isolated slab with 7 metal-atom layers built from bulk ferroelectric Pca21 Hf$_{0.5}$Zr$_{0.5}$O$_2$ in the (001) orientation, polar axis c, Hf and Zr in alternate planes, bare, faces named by its polarization as cut
functional: r2SCAN+rVV10
remark: not checked against measurements; the film left that phase as it relaxed, and what it became depends on the search
excess stress per face along the cell's 5.04 Å edge (positive if tensile): -0.07 N/m
excess stress per face perpendicular to the cell's 5.04 Å edge (positive if tensile): 6.01 N/m
magnitude of the shear excess stress per face along the cell's 5.04 Å edge: 0.38 N/m